First-principles data

Calculations on Y2CuGa intermetallic (P4/mmm) with r²SCAN yield a real part of the dielectric function at 633 nm of 1.7 and an ε″(633 nm) of 17.

Calculations on DyCoIn5 intermetallic (P4/mmm) with r²SCAN yield a formation energy of -0.3 eV/atom.

Calculations on Sr2ErReO6 (strontium erbium rhenium oxide) (Fm-3m) with r²SCAN yield a mean Bader atomic volume of strontium of 17.4 Å^3, a mean Bader atomic volume of erbium of 11.7 Å^3, a mean Bader atomic volume of rhenium of 9.9 Å^3 and a mean Bader atomic volume of oxygen of 13.8 Å^3.

With r2SCAN+rVV10, we obtain for C22H34Co2N2O20 (P-1) a C24 of -6.3 GPa, a C25 of 1.6 GPa, a C26 of 15.3 GPa, a C34 of -11.8 GPa, a C35 of 6.4 GPa and a C36 of -0.2 GPa.

Calculations on Ti6CuZn intermetallic (P4/mmm) with r²SCAN yield a titanium 3d occupation number per atom of 3.0, a centre of gravity of the occupied Ti 3d states with respect to the Fermi energy of -1.13 eV, a copper 3d occupation number per atom of 9.6, a centre of gravity of the occupied Cu 3d states with respect to the Fermi energy of -3.19 eV, a zinc 3d occupation number per atom of 9.9 and a centre of gravity of the occupied Zn 3d states with respect to the Fermi energy of -6.90 eV.

Calculations on SrCa4Al5Sn (P-6m2) with r²SCAN yield a wavelength at the reflectance minimum of 670 nm and a reflectivity at the dip wavelength of 51 %.

With r²SCAN, we obtain for Sr2Ag2Ge (strontium silver germanide) (C2/c) a C11 of 71.1 GPa, a C12 of 31.7 GPa, a C13 of 40.2 GPa, a C22 of 69.8 GPa, a C23 of 36.1 GPa and a C33 of 62.6 GPa.

With r2SCAN+U, we obtain for Sr2FeWO6 (strontium iron tungsten oxide) (P2_1/c) a bulk modulus K of 143 GPa.